Computed values

baddeleyite (zirconia), Os-on-Zr substitution (OsZr), charge -1, spin 1/2, about C1 symmetry, nucleus: O with 3 Zr at 2.14 to 2.28 Å and 1 Os at 2.16 Å, 2.16 Å from the atom with the most spin by HSE06 hybrid DFT → isotropic ¹⁷O HFCC -8.60 MHz, A_dip(¹⁷O) (A∥ = A_iso + 2A_dip) -3.92 MHz, oxygen-17 quadrupole coupling constant (QCC) -2.52 MHz, quadrupolar asymmetry parameter η_Q 0.34, local spin population from Voronoi analysis 0.022 electrons, s-projected spin magnetization within the atom's PAW sphere 0.001 electrons
α-Al2O3 in R-3c, C on O's site next to Hf on Al's site, charge 0, spin 1/2, about C1 symmetry, nucleus: O with 4 Al at 1.87 to 1.94 Å, 2.83 Å from the atom with the most spin by HSE06 hybrid DFT → isotropic ¹⁷O HFCC -5.47 MHz, A_dip(¹⁷O) (A∥ = A_iso + 2A_dip) -2.04 MHz, local spin population from Voronoi analysis 0.011 electrons, s-projected spin magnetization within the atom's PAW sphere 0.001 electrons, p contribution to the site's PAW-sphere spin magnetisation 0.008 electrons
rutile tin dioxide, N–Ga complex (NO–GaSn), charge -1, spin 1/2, about C2v symmetry, nucleus: O with 2 Sn at 2.03 to 2.04 Å and 1 Ga at 2.04 Å, 2.85 Å from the atom with the most spin, mean of 4 alike by PBEsol on HSE06 geometries → isotropic ¹⁷O HFCC -1.08 MHz, A_dip(¹⁷O) (A∥ = A_iso + 2A_dip) -3.08 MHz, oxygen-17 quadrupole coupling constant (QCC) 6.16 MHz, local spin population from Voronoi analysis 0.017 electrons
HfZrO4 in Pc, Ga on Hf's site next to a vacancy of O, polar orthorhombic phase, Hf and Zr in alternate (001) planes, charge +2, spin 1/2, on the O site with 2 Hf and 1 Zr at a mean 2.11 Å, about C1 symmetry, nucleus: O with 1 Ga at 1.93 Å and 2 Zr at 2.12 to 2.25 Å, 2.64 Å from the atom with the most spin by r²SCAN on HSE06 geometries (remark: in a test radical the isotropic part was over 25% off the all-electron value) → isotropic ¹⁷O HFCC -9.20 MHz, A_dip(¹⁷O) (A∥ = A_iso + 2A_dip) -8.98 MHz
bixbyite indium oxide in Ia-3, Mo–Mg complex (MoIn–MgIn), charge +1, spin 1/2, on the In site with 6 O at a mean 2.18 Å and the In site with 6 O at a mean 2.19 Å, about C1 symmetry, nucleus: O with 1 Mo at 1.94 Å and 3 In at 2.29 to 2.32 Å, 1.94 Å from the atom with the most spin by PBEsol on HSE06 geometries → isotropic ¹⁷O HFCC -8.27 MHz, A_dip(¹⁷O) (A∥ = A_iso + 2A_dip) -5.55 MHz, oxygen-17 quadrupole coupling constant (QCC) 2.20 MHz, local spin population from Voronoi analysis 0.042 electrons
monoclinic hafnium oxide, S–Mg complex (SO–MgHf), charge +1, spin 1/2, on the O site with 3 Hf at a mean 2.08 Å, about C1 symmetry, nucleus: O with 1 S at 1.61 Å, 2 Hf at 2.15 to 2.31 Å and 1 Mg at 2.47 Å, 1.61 Å from the atom with the most spin by r²SCAN on HSE06 geometries (remark: this charge is never the stable one; in a test radical the isotropic part was over 25% off the all-electron value) → isotropic ¹⁷O HFCC -18.7 MHz, A_dip(¹⁷O) (A∥ = A_iso + 2A_dip) -19.8 MHz
beta-Ga2O3 in C2/m, Ge on Ga's site next to interstitial O, charge 0, spin 1/2, on the Ga site with 4 O at a mean 1.84 Å, about C1 symmetry, nucleus: O with 1 Ge at 1.88 Å, 1 Ga at 1.99 Å and 1 O at 2.00 Å, part of the defect and with the most spin by r²SCAN on HSE06 geometries (remark: this charge is never the stable one; in a test radical the isotropic part was over 25% off the all-electron value) → isotropic ¹⁷O HFCC -138 MHz, A_dip(¹⁷O) (A∥ = A_iso + 2A_dip) -95.1 MHz
tetragonal zirconium silicate in I4_1/amd, N-on-O substitution (NO), charge +2, spin 1/2, about C1 symmetry, nucleus: O with 1 Si at 1.60 Å and 2 Zr at 2.16 to 2.32 Å, 2.8 Å from the atom with the most spin by PBEsol on HSE06 geometries (remark: a lower, rearranged state exists) → isotropic ¹⁷O HFCC -2.77 MHz, A_dip(¹⁷O) (A∥ = A_iso + 2A_dip) -6.49 MHz, oxygen-17 quadrupole coupling constant (QCC) -2.30 MHz, local spin population from Voronoi analysis 0.039 electrons
zinc oxide, Na–Na complex (NaZn–NaZn), charge -1, spin 1/2, about Cs symmetry, nucleus: O with 3 Zn at 1.92 to 1.93 Å and 1 Na at 2.19 Å, 3.3 Å from the atom with the most spin by PBEsol on HSE06 geometries (remark: another electronic state than HSE06's) → isotropic ¹⁷O HFCC -2.14 MHz, A_dip(¹⁷O) (A∥ = A_iso + 2A_dip) -5.77 MHz, oxygen-17 quadrupole coupling constant (QCC) 3.80 MHz, local spin population from Voronoi analysis 0.036 electrons
cubic yttrium oxide in Ia-3, Ca-on-Y substitution (CaY), charge 0, spin 1/2, on the Y site with 6 O at a mean 2.28 Å, about C1 symmetry, nucleus: O with 3 Y at 2.24 to 2.28 Å and 1 Ca at 2.37 Å, 2.96 Å from the atom with the most spin by PBEsol on HSE06 geometries (remark: a lower, rearranged state exists) → isotropic ¹⁷O HFCC -1.91 MHz, A_dip(¹⁷O) (A∥ = A_iso + 2A_dip) -7.60 MHz, oxygen-17 quadrupole coupling constant (QCC) 1.03 MHz, local spin population from Voronoi analysis 0.051 electrons
rutile germanium dioxide in P4_2/mnm, vanadium-on-Ge substitution, charge 0, spin 1/2, about D2h symmetry, nucleus: O with 2 Ge at 1.87 to 1.90 Å and 1 V at 1.91 Å, 1.91 Å from the atom with the most spin, mean of 4 alike by r²SCAN on HSE06 geometries (remark: in a test radical the isotropic part was over 25% off the all-electron value) → isotropic ¹⁷O HFCC 4.35 MHz, A_dip(¹⁷O) (A∥ = A_iso + 2A_dip) 3.15 MHz
rutile titanium dioxide in P4_2/mnm, Os-on-Ti substitution (OsTi), charge -1, spin 1/2, about C2h symmetry, nucleus: O with 2 Ti at 1.94 to 1.95 Å and 1 Os at 2.00 Å, 2.0 Å from the atom with the most spin, mean of 2 alike by PBEsol on HSE06 geometries → isotropic ¹⁷O HFCC 2.13 MHz, A_dip(¹⁷O) (A∥ = A_iso + 2A_dip) -5.91 MHz, oxygen-17 quadrupole coupling constant (QCC) -3.01 MHz, local spin population from Voronoi analysis 0.051 electrons
antiferrodistortive strontium titanate, Hg-on-Ti substitution (HgTi), charge -1, spin 1/2, about C1 symmetry, nucleus: O with 1 Ti at 1.87 Å, 1 Hg at 2.12 Å and 3 Sr at 2.54 to 3.04 Å, 2.12 Å from the atom with the most spin, mean of 2 alike by r²SCAN on HSE06 geometries (remark: this charge is never the stable one; some of the distortion may be the host's own; in a test radical the isotropic part was over 25% off the all-electron value) → isotropic ¹⁷O HFCC -57.2 MHz, A_dip(¹⁷O) (A∥ = A_iso + 2A_dip) -23.1 MHz
MgO in Fm-3m, F on O's site next to N on O's site, charge +1, spin 1/2, about C2 symmetry, nucleus: O with 6 Mg at 2.09 to 2.11 Å, 3.02 Å from the atom with the most spin, mean of 2 alike by PBEsol on HSE06 geometries → isotropic ¹⁷O HFCC -0.13 MHz, A_dip(¹⁷O) (A∥ = A_iso + 2A_dip) -2.15 MHz, local spin population from Voronoi analysis 0.011 electrons
low quartz (silica), Sn–Hf complex (SnSi–HfSi), charge -1, spin 1/2, about C1 symmetry, nucleus: O with 2 Si at 1.61 to 1.62 Å, 3.14 Å from the atom with the most spin by r²SCAN on HSE06 geometries (remark: a lower, rearranged state exists; in a test radical the isotropic part was over 25% off the all-electron value) → isotropic ¹⁷O HFCC -45.3 MHz, A_dip(¹⁷O) (A∥ = A_iso + 2A_dip) -4.50 MHz